First-principles data

Compound & Space group & Functional & Result & measured \\
\hline
PtB & Cmcm & r2SCAN & density ρ 15.81 g/cm^3; avg. NN distance r$_{NN}$ 1.994 angstrom; lattice parameter along the a axis 3.530 angstrom; unit cell dimension b 7.530 angstrom; cell length c 3.255 angstrom; average distance from the Pt site to its 7 nearest neighbors 2.437 angstrom & PtB (hexagonal, P63/mmc): density 17.25 g/cm³ (theoretical density) \\
Ga$_3$Al$_2$Bi$_4$Sb & P1 & r2SCAN & density ρ 6.435 g/cm^3; avg. NN distance r$_{NN}$ 2.711 angstrom; lattice parameter along the a axis 6.317 angstrom; unit cell dimension b 7.736 angstrom; cell length c 7.736 angstrom; mean separation ⟨d⟩ between antimony and its 4 closest neighbors 2.676 angstrom & - \\